First-principles data

With DFT-r2SCAN, we obtain for NaPb$_{2}$ScO$_{6}$ (space group R3, no. 146) an electron mass (in the ab plane) of 0.47 m_e and an electron mass (along c) of 0.39 m_e.
Calculations on C$_{4}$N$_{4}$Te (space group P2$_{1}$2$_{1}$2$_{1}$, no. 19) with r2SCAN+rVV10 yield an electron mass (along a) of 0.97 m_e, an electron mass (along b) of 2.1 m_e and an electron mass (along c) of 29 m_e.
Calculations on K$_{3}$MoH$_{8}$ (space group I-42m, no. 121) with DFT-r2SCAN yield an electron mass (in the ab plane) of 4.5 m_e and an electron mass (along c) of 4.1 m_e.
Calculations on Rb$_{2}$Y$_{2}$TeSe$_{3}$ (space group P3m1, no. 156) with r2SCAN+rVV10 yield an electron mass (in the ab plane) of 0.51 m_e and an electron mass (along c) of 0.71 m_e.
Calculations on K$_{4}$AtO$_{5}$ (space group I4, no. 79) with DFT-r2SCAN yield an electron mass (in the ab plane) of 4.0 m_e and an electron mass (along c) of 24 m_e.
Calculations on LiTbW2O8 (space group P2/c) with DFT-r2SCAN yield an electron mass (along b) of 3.6 m_e, an electron mass (at 2° from the normal to the bc plane) of 4.7 m_e and an electron mass (at 2° from c) of 12 m_e.
Calculations on potassium lanthanum sulfide (space group P6$_{3}$/mmc, no. 194) with r2SCAN+rVV10 yield an electron mass (in the ab plane) of 0.77 m_e and an electron mass (along c) of 0.71 m_e.
With r2SCAN+U, we obtain for V2(HPO4)3(PO4) (space group P1) an electron mass (at 3° from a) of 1.4 m_e, an electron mass (at 15° from [011]) of 3.9 m_e and an electron mass (at 9° from [01−1]) of 7.3 m_e.
With r2SCAN+rVV10, we obtain for AgSe2Cl (space group P21/c) an electron mass (at 22° from [101]) of 0.69 m_e, an electron mass (at 4° from [10−1]) of 1.0 m_e and an electron mass (along b) of 1.5 m_e.
With r2SCAN+rVV10, we obtain for K$_{3}$Np$_{2}$PuTe$_{6}$ (space group C2/m, no. 12) an electron mass (along b) of 3.1 m_e and an electron mass (at 3° from a) of 7.5 m_e.
With DFT-r2SCAN, we obtain for CdP2 (space group I4122) an electron mass (in the ab plane) of 0.97 m_e and an electron mass (along c) of 0.13 m_e.
With r2SCAN+U+rVV10, we obtain for (H$_{3}$O)Cr(H$_{5}$O$_{2}$)F$_{5}$·2H$_{2}$O (space group Pc, no. 7) an electron mass (along b) of 0.54 m_e.
With r2SCAN+rVV10, we obtain for CsRbTl2Br4 (space group P2/m) an electron mass (at 2° from the normal to the bc plane) of 0.71 m_e and an electron mass (across that direction) of 0.41 m_e.
With DFT-r2SCAN, we obtain for Ba$_{3}$Rh$_{2}$MoO$_{9}$ (space group P6$_{3}$/mmc, no. 194) an electron mass (in the ab plane) of 9.5 m_e and an electron mass (along c) of 5.8 m_e.
Calculations on CsSmGeS$_{4}$ (space group P2$_{1}$2$_{1}$2$_{1}$, no. 19) with r2SCAN+rVV10 yield an electron mass (along b) of 0.55 m_e and an electron mass (along a) of 2.3 m_e.
Calculations on Rb2CePd3S6 (space group Fmmm) with r2SCAN+rVV10 yield an electron mass (along a) of 7.5 m_e and an electron mass (along c) of 8.4 m_e.
Calculations on NH$_{4}$ScF$_{4}$ (space group Pnma, no. 62) with r2SCAN+rVV10 yield an electron mass (along c) of 1.5 m_e and an electron mass (along b) of 1.7 m_e.
With DFT-r2SCAN, we obtain for NaOsAsO$_{6}$ (space group C2, no. 5) an electron mass (at 2° from c) of 5.8 m_e and an electron mass (along b) of 8.5 m_e.
With DFT-r2SCAN, we obtain for In2O3 (space group P63/mmc) an electron mass (in the ab plane) of 0.19 m_e and an electron mass (along c) of 0.18 m_e. Experimentally, In2O3 (Ia-3) has an electron mass of 0.3 m_e (density-of-states) and an electron mass of 0.3 m_e (crystalline).
With r2SCAN+rVV10, we obtain for C$_{18}$H$_{17}$N$_{3}$OS (space group P-1, no. 2) an electron mass (at 4° from [01−1]) of 1.4 m_e, an electron mass (at 11° from [1−1−1]) of 6.7 m_e and an electron mass (at 21° from [110]) of 26 m_e.
Calculations on SrLa$_{2}$S$_{2}$F$_{4}$ (space group I4/mmm, no. 139) with DFT-r2SCAN yield an electron mass (in the ab plane) of 0.44 m_e and an electron mass (along c) of 3.4 m_e.
Calculations on MnCr$_{2}$TaO$_{8}$ (space group Cmmm, no. 65) with r2SCAN+U yield an electron mass (along c) of 0.91 m_e and an electron mass (along b) of 50 m_e.
Calculations on Sc$_{2}$GeS$_{4}$ (space group Pnma, no. 62) with DFT-r2SCAN yield an electron mass (along b) of 0.74 m_e, an electron mass (along a) of 0.85 m_e and an electron mass (along c) of 0.97 m_e.
With r2SCAN+rVV10, we obtain for La$_{3}$AlS$_{6}$ (space group Cmc2$_{1}$, no. 36) an electron mass (along a) of 0.54 m_e, an electron mass (along b) of 2.0 m_e and an electron mass (along c) of 3.7 m_e.